{"compound": "SnGeSi4", "space_group": "Imm2", "system": "biaxially strained by -2.25% in the (001) plane, cell otherwise fixed", "method": "HSE06@PBE", "remark": "doubtful: the step to a band edge, which was taken from another method's bands, may not hold here", "theoretical E_g [eV]": 0.79}
{"compound": "Cd4Hg2SeS5", "space_group": "P3m1", "method": "DFT-PBEsol", "length of lattice vector a [Å]": 4.161, "lattice constant c [Å]": 20.37, "mass density [g/cm³]": 5.925, "average nearest-neighbor distance ⟨d_NN⟩ [Å]": 2.537, "minimum distance from Hg to its nearest neighbors [Å]": 2.543, "longest Hg bond length in the first coordination shell [Å]": 2.548}
{"compound": "Pb2BiNbO6", "space_group": "P4/mmm", "system": "on the lattice of Ba2BiNbO6", "method": "DFT-PBE", "density of states N(E) averaged over approximately E_F ± 0.2 eV [states/eV per atom]": 0.161}
{"compound": "NbYO4", "space_group": "P-4m2", "method": "DFT-PBE", "remark": "doubtful", "average electron effective mass [m₀]": 0.64}
{"compound": "Sn2NBr", "system": "sheet, +1.6% uniaxial strain in its plane, at right angles to a shortest lattice vector, other dimensions held", "method": "DFT-PBE", "average nearest-neighbor distance ⟨d_NN⟩ [Å]": 2.384, "out-of-plane distance between the outermost atoms [Å]": 8.595, "minimum distance from N to its nearest neighbors [Å]": 2.223, "longest N bond length in the first coordination shell [Å]": 2.297}
{"compound": "AlNiLa2O6", "space_group": "C2/m", "method": "RPBE", "magnetic moment [μ_B/atom]": 0.10}
{"compound": "WTi3Si4", "space_group": "Pmm2", "method": "PET-OMAD-S (machine-learned potential)", "remark": "without LO-TO splitting", "highest Γ-point phonon frequency [1/cm]": 444}
{"compound": "Ba3VRh2O9", "space_group": "P63/mmc", "method": "PBE+U", "magnetic moment [μ_B/atom]": 0.06}
{"compound": "ordered Ga0.5Al0.5Se0.5S0.5", "space_group": "P3m1", "system": "biaxially strained by +2.4% in the (0001) plane, cell otherwise fixed", "method": "HSE06@PBE", "theoretical minimum vertical band gap [eV]": 1.993}
{"compound": "ordered Mg0.5Zn0.5O", "space_group": "R3m", "method": "TASK", "theoretical E_g [eV]": 3.23, "measured": "Mg0.5Zn0.5O (alloy): band gap = 4.5 eV (film)"}
{"compound": "Ga3Al3As5Sb", "space_group": "P3m1", "method": "DFT-PBE", "length of lattice vector a [Å]": 4.120, "lattice constant c [Å]": 20.20, "mass density [g/cm³]": 4.400, "average nearest-neighbor distance ⟨d_NN⟩ [Å]": 2.500, "minimum distance from Ga to its nearest neighbors [Å]": 2.496, "longest Ga bond length in the first coordination shell [Å]": 2.676}
{"compound": "MnCdTe2", "space_group": "P-3m1", "method": "DFT-PBE", "volume per atom [Å3/atom]": 26.6}
{"compound": "ordered Cd0.5Zn0.5O", "space_group": "Pmc21", "system": "+1.5% [100] uniaxial strain", "method": "DFT-PBE", "volume per atom [Å3/atom]": 14.6}
{"compound": "ordered CuAlS0.5Se1.5", "space_group": "C2", "method": "DFT (LDA)", "mass density [g/cm³]": 4.681, "average nearest-neighbor distance ⟨d_NN⟩ [Å]": 2.297, "length of lattice vector a [Å]": 12.08, "unit-cell parameter b [Å]": 5.429, "lattice constant c [Å]": 5.438, "∠(a, c) of the conventional cell [°]": 116.4}
{"compound": "L10 PdPt", "system": "biaxially strained by +1.5% in the (001) plane, cell otherwise fixed", "method": "EAM (force field)", "strain-induced change in total energy [meV per atom]": 11.03, "avg. in-plane stress (+ = tension) [GPa]": 7.577}
{"compound": "LiNO3", "space_group": "R3m", "method": "PBE+D3(BJ)", "E_form [eV atom⁻¹]": -0.93, "measured": "LiNO3 (R-3c): formation enthalpy = -483.1 kJ/mol (298 K)"}